Calculated properties

When the neutral germanium vacancy (site 3 of 8) in ordered Sn$_{0.25}$Si$_{0.25}$Ge$_{0.5}$ (space group P1) (32-site supercell) is calculated with HSE06 hybrid DFT, the calculated energy of the lowest unoccupied state relative to the highest occupied state is 0.000 eV.
When a neutral arsenic-on-indium antisite (site 7 of 7) in ordered In$_{0.875}$Ga$_{0.125}$As$_{0.125}$Sb$_{0.875}$ (space group Cm) (48-site supercell) is calculated with HSE06 hybrid DFT, the calculated energy of the lowest unoccupied state relative to the highest occupied state is 0.000 eV.